Calculations on the initial uptake of MoCl5 after the inhibitor aniline (100 Pa; a full layer wherever it stays) on clean Mo(110) vs. methylated amorphous SiO2 as a proxy for SiOCH, with Si-CH3 and OH densities of 2.8 and 1.4 nm⁻² (precursor at 10 Pa) with transition-state theory on optB88-vdW//r²SCAN+rVV10 (no better than guessing on published processes) (remark: r2SCAN+rVV10 missed its lab check on sticking probabilities; first steps on ideal surfaces, not a film's selectivity; one patch of a glass that a learned potential made; the slab may have a lower form; this approach missed its lab check on selectivity; uptake on SiOCH is rough) yield a log10[uptake rate on Mo(110) / uptake rate on SiOCH] at 250 °C of 2.3 and a log10[uptake rate on Mo(110) / uptake rate on SiOCH] at 550 °C of 1.2.